DFT results

Formula & Symmetry & Functional & Computed E_g^dir [eV] \\
\hline
GaAlTe2 & R3m & hybrid DFT (HSE06) & 1.90 \\